CdMg2O4Zn(11-20) surface (P3m1), 4.9 Å thin film | LDA | surface energy per unit area: 1.29 J m⁻²
Ge3N8Sn3 (R3), neutral V_N defect (next to 3 Sn), 28-atom cell, chemical potentials of the pure elements | PBE | E_form: 0.52 eV